Calculated properties

Calculations on TaPt3 (space group Pmmn) with r²SCAN, from the Fermi surface yield a ⟨ω$_p$⟩ of 3.79 eV.
With r²SCAN, from the Fermi surface, we obtain for Nb$_4$MoSb$_4$ (space group I4/m) a ⟨ω$_p$⟩ of 2.38 eV.
Calculations on Cs$_3$Rh$_6$Bi$_2$As$_4$ (space group I4/mmm) with r²SCAN, from the Fermi surface yield a ⟨ω$_p$⟩ of 3.02 eV.
Calculations on Na$_2$Au (space group I4/mcm) with r²SCAN, from the Fermi surface yield a ⟨ω$_p$⟩ of 5.76 eV.
Calculations on La$_3$Si$_3$F$_2$ (space group Cmcm) with PBEsol, from the Fermi surface yield a ⟨ω$_p$⟩ of 2.27 eV.
With r²SCAN, from the Fermi surface, we obtain for MnPd$_3$N (space group Pm$\bar{3}$m) a ⟨ω$_p$⟩ of 3.87 eV.
With r²SCAN, from the Fermi surface, we obtain for FeRuOs4 (space group P-6m2) a ⟨ω$_p$⟩ of 5.35 eV.
Calculations on SrAg2Sb2 (space group I4/mmm) with r²SCAN, from the Fermi surface yield a ⟨ω$_p$⟩ of 3.68 eV.
With r²SCAN, from the Fermi surface, we obtain for Pd$_3$B (space group Pnma) a ⟨ω$_p$⟩ of 4.42 eV.
With r²SCAN+rVV10, from the Fermi surface, we obtain for CsPd5BiS2 (space group Amm2) a ⟨ω$_p$⟩ of 3.56 eV.
Calculations on Sr3Hg2 (space group P4/mbm) with r²SCAN+rVV10, from the Fermi surface yield a ⟨ω$_p$⟩ of 2.90 eV.
With r²SCAN+rVV10, from the Fermi surface, we obtain for Li$_7$F (space group R$\bar{3}$m) a ⟨ω$_p$⟩ of 5.43 eV.